## AgIn (Pm$\bar{3}$m)
r²SCAN results
rms electron velocity at the Fermi level: 14.02 10⁵ m/s
plasma frequency for light polarized along a: 9.44 eV
b-axis plasma energy ħω_p: 9.44 eV
c-axis plasma frequency: 9.44 eV

## Ni$_3$Au$_4$ (I4/mmm)
r²SCAN results
rms electron velocity at the Fermi level: 4.44 10⁵ m/s
plasma frequency for light polarized along a: 5.00 eV
b-axis plasma energy ħω_p: 5.00 eV
c-axis plasma frequency: 4.91 eV

## ψ-Au$_3$In$_2$
r²SCAN results
rms electron velocity at the Fermi level: 12.09 10⁵ m/s
plasma frequency for light polarized along a: 7.17 eV
b-axis plasma energy ħω_p: 7.17 eV
c-axis plasma frequency: 6.25 eV

## RbBa$_2$Bi$_2$O$_7$ (I4/mmm)
r²SCAN results
rms electron velocity at the Fermi level: 5.88 10⁵ m/s
plasma frequency for light polarized along a: 2.88 eV
b-axis plasma energy ħω_p: 2.88 eV
c-axis plasma frequency: 0.45 eV

## B19 MoRh (Pmma)
r²SCAN results
rms electron velocity at the Fermi level: 6.06 10⁵ m/s
plasma frequency for light polarized along a: 6.60 eV
b-axis plasma energy ħω_p: 7.68 eV
c-axis plasma frequency: 6.55 eV

## Ti$_4$V$_3$ (R$\bar{3}$m)
r²SCAN results
rms electron velocity at the Fermi level: 2.13 10⁵ m/s
plasma frequency for light polarized along a: 2.83 eV
b-axis plasma energy ħω_p: 2.83 eV
c-axis plasma frequency: 2.40 eV

## Li$_6$Hg$_3$Tl (P2$_1$/m)
r²SCAN results
rms electron velocity at the Fermi level: 7.53 10⁵ m/s
plasma frequency for light polarized along a: 4.61 eV
b-axis plasma energy ħω_p: 5.46 eV
c-axis plasma frequency: 4.42 eV

## Cu$_2$ZnGeTe$_4$ (I$\bar{4}$2m)
r²SCAN results
rms electron velocity at the Fermi level: 2.83 10⁵ m/s
plasma frequency for light polarized along a: 0.54 eV
b-axis plasma energy ħω_p: 0.54 eV
c-axis plasma frequency: 0.49 eV